DFT (r2SCAN) run on Ti6GeBi2 [P-62m] finished: average atomic basin volume of titanium from Bader analysis = 13.4 Å3, average atomic basin volume of germanium from Bader analysis = 24.3 Å3, average atomic basin volume of bismuth from Bader analysis = 32.2 Å3
r2SCAN+rVV10 run on monoclinic LiBa2AsO [P2_1/m] finished: mean Bader charge on lithium atoms = 0.85 e, mean Bader charge on barium atoms = 1.35 e, mean Bader charge on arsenic atoms = -2.03 e, mean Bader charge on oxygen atoms = -1.53 e